First-principles data

Pb4SnSeTe2S2 [Imm2] by MS2 (remark: doubtful: it includes the strain energy of another functional's geometry) -> mixing enthalpy with respect to Imm2 Pb$_{4}$SnSeTe$_{4}$ and Imm2 Pb$_{4}$SnSeS$_{4}$ 36.04 meV per atom